First-principles data

When the reaction O-H* + Hf(NO3)4 → O-Hf(NO3)3* + HNO3 at a full inhibitor layer of aniline (bound by aniline + OH* → C6H6N* + H2O; 4.2 per nm²), less one molecule per cell, on amorphous HfO2 surface with an OH density of 6.7 nm⁻² (1.19 nm² surface unit cell) is calculated with HSE06-D3(BJ)//r²SCAN+rVV10 (remark: not checked against measurements; one patch of a glass that a learned potential made), the reaction energy from the separated reactants to the separated products is -0.85 eV.
We ran optB88-vdW//r²SCAN+rVV10 on the reaction MoO2Cl2 → MoO2Cl* + Cl* at a full inhibitor layer of 1,2-ethanedithiol (bound by ethanedithiol → C2H5S2* + ½ H2; 3.4 per nm²), less one molecule per cell, on bare TiN(100) slab (1.78 nm² surface unit cell) (remark: not checked against measurements; other bonds change too; the reference layer relaxed to a lower form) and found that its reaction energy to the adsorbed products, relative to the separated reactants is -3.34 eV.
We ran HSE06-D3(BJ)//r²SCAN+rVV10 on the reaction O-[C10H23Si]* + HfCl4 → O-HfCl3* + [C10H23Si]Cl at a full inhibitor layer of (dimethylamino)dimethyl(octyl)silane (bound by SiMe2(nOct)(NMe2) + H* → SiC10H23* + C2H7N; 2.8 per nm²) on amorphous SiO2 surface with an OH density of 4.1 nm⁻² (1.45 nm² surface unit cell) (remark: not checked against measurements; one patch of a glass that a learned potential made; the slab has a lower form) and found that its reaction energy to the adsorbed products, relative to the separated reactants is 1.27 eV and its reaction energy from the separated reactants to the separated products is 0.79 eV.
When the reaction [C2H3O2]* + CoCp(CO)2 → [C2H3O2]Co(C5H5)(CO)* + CO (CoCp(CO)2 = dicarbonyl(cyclopentadienyl)cobalt) at a full inhibitor layer of acetic acid (bound by AcOH → C2H3O2* + ½ H2; 6.7 per nm²) on bare Cu(111) (1.48 nm² cell) is calculated with r²SCAN+rVV10 (remark: not checked against measurements), the reaction energy to the adsorbed products, relative to the separated reactants is 1.27 eV and the reaction energy from the separated reactants to the separated products is 1.43 eV.
We ran r²SCAN+rVV10 on the reaction Ru(dmbd)(CO)2* + H2 → RuH(CO)2(dmbd·H)* on amorphous MoO3 with 4.1 OH per nm² (a model of molybdenum's native oxide), carrying the product of Ru(dmbd)(CO)3 → Ru(dmbd)(CO)2* + CO (1.46 nm² surface unit cell) (remark: not checked against measurements; one patch of a glass that a learned potential made; the precursor's own reaction is doubtful) and found that its reaction energy to the adsorbed products, relative to the separated reactants is -0.46 eV.
When the reaction butanal → butanal* (bound by its C and its O, with one of the surface's OH pulled off it and onto the C in the product's settled form) on amorphous Al2O3 with 7.2 OH per nm² (1.11 nm² cell) is calculated with ωB97M-V//r²SCAN+rVV10 (remark: not checked against measurements; one patch of a glass that a learned potential made; the slab has a lower form), the ΔE_r for forming the adsorbed products from the non-interacting reactants, with the surface annealed is -1.00 eV.
When the reaction N-H* + Ru(PhEt)(Et-chd) → N-Ru(PhEt)(Et-chd·H)* (Ru(PhEt)(Et-chd) = (1-ethyl-1,4-cyclohexadiene)(ethylbenzene)ruthenium) on amorphous Si3N4 functionalized with fluorine at 4.3 atoms/nm² and NH at 4.3 groups/nm² (1.16 nm² surface unit cell) is calculated with rev-vdW-DF2//r²SCAN+rVV10 (remark: not checked against measurements; its edge-sharing tetrahedra may be unusually reactive; one patch of a glass that a learned potential made; the path runs on past a lower product; the slab has a lower form), the reaction energy to the adsorbed products, relative to the separated reactants is 0.41 eV.
We ran optB88-vdW//r²SCAN+rVV10 on the reaction [C6H6N]* + MoO2Cl2 → Cl* + [C6H6N]MoO2Cl* at a full inhibitor layer of aniline (bound by aniline → C6H6N* + ½ H2; 2.7 per nm²) on bare W(110) (1.48 nm² cell) (remark: not checked against measurements) and found that its reaction energy to the adsorbed products, relative to the separated reactants is -0.78 eV.
When the reaction MoF6 → MoF4* + F* + F* at a full inhibitor layer of ethanol (bound by EtOH → C2H5O* + ½ H2; 5.9 per nm²) on clean Mo(110) surface (1.54 nm² surface unit cell) is calculated with optB88-vdW//r²SCAN+rVV10 (remark: not checked against measurements; the inhibitors move aside, over an unknown barrier), the reaction energy to the adsorbed products, relative to the separated reactants is -3.21 eV.
When the reaction N-H* + HfCl4 → N-HfCl3* + HCl at a full inhibitor layer of butanethiol (bound by BuSH + NH2* → C4H9S* + NH3; 3.4 per nm²), less one molecule per cell, on (2×1)-reconstructed Si(100) with each dimer capped by one NH2 and one H (NH2 groups all on the same side of the row) (1.18 nm² surface unit cell) is calculated with rev-vdW-DF2//r²SCAN+rVV10 (remark: not checked against measurements), the reaction energy to the adsorbed products, relative to the separated reactants is -0.04 eV and the reaction energy from the separated reactants to the separated products is 0.26 eV.
When the reaction HfCp(NMe2)3 → C11H22HfN3* + H* (by C-H scission; HfCp(NMe2)3 = (cyclopentadienyl)tris(dimethylamido)hafnium) at a full inhibitor layer of butyl(dimethylamino)dimethylsilane (bound by SiMe2(nBu)(NMe2) → SiC8H20N* + ½ H2; 1.9 per nm²), less one molecule per cell, on clean Ru(0001) surface (1.57 nm² surface unit cell) is calculated with rev-vdW-DF2//r²SCAN+rVV10 (remark: not checked against measurements; the inhibitors move aside, over an unknown barrier), the reaction energy to the adsorbed products, relative to the separated reactants is -1.83 eV.
We ran r²SCAN+rVV10 on the reaction Mo(NMe2)3* + H2 → MoH(NMe2)2* + HNMe2 on wurtzite CoO(0001) with 5.7 bridging OH per nm² (a model of cobalt's native oxide), carrying the product of O-H* + Mo(NMe2)4 → O-Mo(NMe2)3* + HNMe2 (1.40 nm² surface unit cell) (remark: not checked against measurements; its electronic state is in doubt; the precursor's own reaction is doubtful; the reference surface relaxed to a lower form) and found that its reaction energy from the separated reactants to the separated products is 0.50 eV.